Calculated properties

With DFT-r2SCAN, we obtain for EuGeO₄H₂ (#122) a ΔE_f of -1.93 eV per atom. Calculations on MnTaO3F (Cc) with r²SCAN+U yield a ΔE_f of -2.90 eV per atom. Calculations on tetragonal Ni₁₂P₅ with DFT-r2SCAN yield a ΔE_f of -0.48 eV per atom. Calculations on Eu2O2Se (P-3m1) with DFT-r2SCAN yield a ΔE_f of -2.78 eV per atom.